3R-indium(II) selenide, N_Se center, Wyckoff position 3a at (0, 0, 0.28), chemical potentials most favourable to the defect by r²SCAN+rVV10 with HSE06 band edges → formation energy with Fermi level at valence band top (charge 0) 2.71 eV, formation energy with Fermi level at valence band top (charge -1) 2.88 eV